With a mean-field microkinetic model on RPBE//rev-vdW-DF2 (worse than guessing on published processes), we obtain for Ir thermal ALD on Ir(100) with IrF₆ as the precursor and Si₂H₆ as the co-reactant (doses: 10 Pa for 2 s then 100 Pa for 10 s, with 5 s purges) (remark: this model missed its lab check; some by-products' volatility is assumed; no growth of Ir, with solid Ir3Si4 favoured; that may be false, as this functional puts deposition too far uphill) a net areal density of Ir atoms added per cycle at 100 °C of 0.00 atoms/nm².